Formula  Symmetry  Case  Theory  Result
Ta4MoFe  P4/mmm  double counting: fixed, kelvin: 600  r²SCAN+DMFT at 600 K with a fixed double counting, paramagnetic  paramagnetic DMFT band gap 0.0 eV; ratio of the DMFT effective mass to the band mass 1.29; DMFT long-time local moment along one axis in the paramagnetic state, maximum over sites 0.39 μ_B
nickeline (NiAs)  P63/mmc  (10-12) surface, no spin  r²SCAN  surface energy per unit area 0.98 J/m²
Bi2LaO4Br  P21/c, no. 14  -  r²SCAN  enthalpy of formation -2.12 eV/atom
Sr2GaSbS5  Pnma  -  r²SCAN+rVV10  magnetic moment per atom 0.00 μ_B/atom
CaAl2O4 (monocalcium aluminate)  P21/m, no. 11  (102) facet  r²SCAN+rVV10  surface energy per unit area 1.49 J/m²
half-Heusler CoVSb (331) surface  -  -  r²SCAN  surface energy per unit area 1.39 J/m²
V4LiO10  P1, no. 1  -  r²SCAN+U  mean atomic volume 14.0 A^3/atom
Zn2VO4  P4122  -  r²SCAN  shear modulus μ 61 GPa; tensile modulus 164 GPa
InNaS2  R-3m, no. 166  -  r²SCAN  ΔE (chalcopyrite − this phase) 38 meV atom⁻¹
tetragonal Ti2MgO4  -  -  r²SCAN  theoretical bandgap energy 0.31 eV
MoTeSe  P-3m1, no. 164  -  r²SCAN+rVV10  enthalpy of formation -0.50 eV/atom
Ca4As2S  I-42d  -  GW (G₀W₀@HSE06)  theoretical bandgap energy 2.97 eV